Mn2FePtNi2 [P4mm] was studied in PBEsol+DMFT, where its maximum long-time d-shell magnetic moment in the paramagnetic phase equals 3.746 μ_B and its largest unscreened (instantaneous) d-shell local moment equals 3.869 μ_B. Ba substituting for K in K2LaRuO6 [Fm-3m] (1 in 6) was studied in PBEsol+DMFT, where its maximum long-time d-shell magnetic moment in the paramagnetic phase equals 0.970 μ_B and its largest unscreened (instantaneous) d-shell local moment equals 1.889 μ_B.